Computed values

We ran WC on the (110) surface of B2 NiMn (space group Pm-3m) (12.2 Å film) and found that its total magnetic moment per atom is 2.18 μB per atom. We ran DFT (LDA) on a (11-20)-oriented surface of L11 CuNi (d_slab = 5.0 Å) and found that its work function Φ is 4.86 eV. When a neutral native indium interstitial (In(i)) in ordered Ti3In0.5Al0.5C (space group P4/mmm) (30-atom supercell, elemental reference states) is calculated with DFT-PBEsol, the formation enthalpy is 4.38 eV. When a neutral missing oxygen atom (Va(O)) (next to 2 Ti and 1 V) in HfTi2VO8 (space group P2/m) (24-atom supercell, elemental reference states) is calculated with DFT-r2SCAN (remark: doubtful: it includes the strain energy of another functional's geometry), the formation enthalpy is 4.84 eV. When the (001) surface of LiAg (space group I41/amd) (7.5 Å film) is calculated with PBEsol+D3, the work function Φ is 3.41 eV. When the (110) surface of GeSiO4 (space group C2221) (5.0 Å film) is calculated with DFT-PBEsol, the electron affinity χ is 4.15 eV. We ran DFT-PBEsol on a (0 0 1)-oriented surface of osbornite (titanium nitride) (d_slab = 8.4 Å) and found that its specific surface energy is 1.56 J/m². We ran DFT-PBEsol on neutral interstitial oxygen (O(i)) in tantalum carbide (space group I4/mmm) (biaxially strained by -1.6% in the (001) plane, supercell of 32 atoms, carbon-rich) (remark: doubtful: it includes the strain energy of another functional's geometry) and found that its formation enthalpy is 2.02 eV. When the (100) surface of ScTaO4 (space group I-4m2) (3.9 Å film) is calculated with DFT-r2SCAN, the electron affinity χ is 2.97 eV. We ran DFT-PBEsol on the (10-10) surface of Cu2InGaO4 (space group P-3m1) (5.4 Å film) and found that its electron affinity χ is 4.61 eV. We ran DFT-r2SCAN on a neutral missing oxygen atom (V(O)) (site 1 of 3) in ordered Ge0.25Si0.75O2 (space group Cmmm) (24-atom supercell, elemental reference states) (remark: doubtful: it includes the strain energy of another functional's geometry) and found that its formation enthalpy is 5.75 eV. We ran WC on Sc5InN6 (space group C2/m) and found that its CBM effective mass is 0.27 m_0. When SrCdF4 (space group P4/mmm) is calculated with DFT-PBE (remark: doubtful), the reciprocal of the direction-averaged inverse hole effective mass is 1.962 m_0. When Sn3Si5 (space group P3m1) is calculated with revPBE, the DOS near EF (about ±0.4 eV) is 0.197 states/eV per atom. When magnesium-site copper (Cu(Mg)) (site 3 of 3) in Mg2ZnO3 (space group P-3m1) (1 of 16 replaced) is calculated with DFT-r2SCAN, the substitution energy E_sub is 4.99 eV. We ran DFT-PBE on a (1 0 1)-oriented surface of TlSe-type indium monotelluride (d_slab = 8.3 Å) and found that its average nearest-neighbor distance ⟨dNN⟩ is 2.899 Å, its height difference between the highest and lowest nuclei in the film is 6.535 Å and its minimum nearest-neighbour distance is 2.679 Å. We ran rev-vdW-DF2 on a neutral missing boron atom (V(B)) in CrB-type nickel monoboride (calculated in a cell of 24 atoms) and found that its DOS near EF (about ±0.4 eV) is 0.347 states/eV per atom. We ran rev-vdW-DF2 on 1T-hafnium disulfide and found that its atomic volume is 22.0 A^3/atom. When Sr4Pt3AuAs4 (space group Pmm2) is calculated with DFT-PBE (remark: doubtful), the DOS near EF (about ±0.4 eV) is 0.436 states/eV per atom. We ran SevenNet-0 (machine-learned potential) on the (100) surface of TiIrO4 (space group Cmmm) (9.6 Å film) and found that its specific surface energy is 0.66 J/m². We ran RPBE on a neutral missing nitrogen atom (V(N)) (next to 4 B) in AlB3N4 (space group Amm2) (calculated in a cell of 48 atoms) and found that its total magnetization of the cell is 0.999 μB and its maximum site-projected spin moment is 0.231 μB. When a (0 1 0)-oriented surface of CoAgSn2 (space group Pmn21) (d_slab = 20.7 Å) is calculated with DFT-r2SCAN, the calculated electronic band gap is 0.00 eV. When a (1 0 0)-oriented surface of ordered Hf0.5Zr0.5N (space group Pmmn) (d_slab = 9.4 Å) is calculated with DFT-r2SCAN (remark: doubtful: it includes the strain energy of another functional's geometry), the specific surface energy is 2.67 J/m². When HfZrTi2VN5 (space group Imm2) is calculated with SevenNet-l3i5 (machine-learned potential), the B0 is 262 GPa. We ran PET-OMAD-S (machine-learned potential) on RuAl2N3 (space group Pmmn) and found that its atomic volume is 8.7 A^3/atom. When the (11-20) surface of Ga4AlP2As3 (space group R3m) (7.8 Å film) is calculated with DFT-r2SCAN, the ionisation energy is 5.40 eV. When a (11-20)-oriented surface of WMoC (space group P3m1) (d_slab = 6.1 Å) is calculated with vdW-DF (remark: doubtful: it includes the strain energy of another functional's geometry), the specific surface energy is 2.97 J/m². We ran PBE+D3(BJ) on CuSeS (space group Pmn21) (remark: doubtful: it includes the strain energy of another functional's geometry) and found that its mixing energy relative to CuS2 and CuSe2 in the Pnnm structure is 13.80 meV per atom. We ran DFT-r2SCAN on silver indium selenide (space group P4/nmm) and found that its DOS near EF (about ±0.2 eV) is 0.268 states/eV per atom. We ran LDA (VWN) on NbCrN (space group P4/nmm) and found that its DOS near EF (about ±0.4 eV) is 0.393 states/eV per atom. We ran PBE+D3(BJ) on tin-site lead (Pb(Sn)) in tin monophosphide (space group P-3m1) (1 of 18 replaced) and found that its DOS near EF (about ±0.4 eV) is 0.200 states/eV per atom. We ran DFT-PBE on a (1 0 0)-oriented surface of IrNiSi2 (space group Pmn21) (d_slab = 7.0 Å) and found that its average nearest-neighbor distance ⟨dNN⟩ is 2.308 Å, its height difference between the highest and lowest nuclei in the film is 5.109 Å and its minimum nearest-neighbour distance is 2.245 Å.